1. monoclinic AlMn2Si2 [C2/m]: r2SCAN meta-GGA density 4.91 g/cm³, energy above competing phases 159 meV/atom, cohesive energy 4.04 eV/atom, states at Fermi level 0.44 per eV per atom
2. Bi4Ir6O19 [I23]: r2SCAN meta-GGA energy of formation -0.96 eV per atom
3. hexagonal In3CuPd2Er3 [P-62m]: r²SCAN+rVV10 bulk modulus 100 GPa
4. Hf2Ag [I4/mmm]: the Boltzmann equation for a metal (r²SCAN, scaled by Ziman's formula, with PBEsol's spin-orbit correction) phonon-limited resistivity at 77 K by Ziman's formula in r2SCAN, with any correction for spin-orbit coupling 3.94 μΩ cm